tetragonal Cs2N3I [P4/mbm, No. 127] | rSCAN (remark: doubtful) | electron effective mass m* 0.67 m0
rhombohedral BeCd3TeSe3 [R3m, No. 160] | HSE06 | mean atomic volume 27.0 Å3/atom